Formula; Space group; Functional; Site-projected moment m(Ce), neglecting Sm-4f moments [μ_B]
Sm2Ce2C2Br2Cl3; C2/m; r²SCAN+rVV10; 0.97
CeSm2YN4; P2/m; DFT-r2SCAN; 0.40